Computed values

Task: estimate the HSE06+D3 result for BNH5Br (Cmc2_1, #36).
Answer: volume 11 Å3/atom

Q: What does DFT-PBEsol give for Cu4Ge2TeSSe4 (Cm) (-2% biaxial strain in the (010) plane)?
A: The volume is 21 Å3/atom.

Q: What does PET-MAD-S 1.6 (machine-learned potential) give for Al5NPAs3 (R3m, #160) (6 GPa)?
A: The volume is 19 Å3/atom.

Task: estimate the DFT-PBEsol result for NiMoO3 (R-3, #148).
Answer: volume 10 Å3/atom

Task: estimate the DFT-PBEsol result for rocksalt neptunium monoselenide.
Answer: volume 23 Å3/atom

Task: estimate the DFT-PBEsol result for WTi2O6 (P-31m, #162).
Answer: volume 10 Å3/atom

Task: estimate the rVV10 result for Ir2CoPt (P4mm, #99) (magnetic configuration: parallel).
Answer: volume 14 Å3/atom

Task: estimate the DFT-r2SCAN result for RuIr6Ag3 (P3m1, #156).
Answer: volume 15 Å3/atom

Q: What does SevenNet-l3i5 (machine-learned potential) give for Pb3HfMn2O9 (P-3m1, #164)?
A: The volume is 13 Å3/atom.

Q: What does PET-OMat-S (machine-learned potential) give for MgCdSe2 (Amm2) (-0.5% biaxial strain in the (100) plane)?
A: The volume is 30 Å3/atom.

Task: estimate the DFT-r2SCAN result for SnBe3S3Se (Pmm2, #25).
Answer: volume 19 Å3/atom

Task: estimate the DFT-PBEsol result for LaLuCu2O5 (Cm, #8) ([010] axis strained uniaxially by +2.4%).
Answer: volume 13 Å3/atom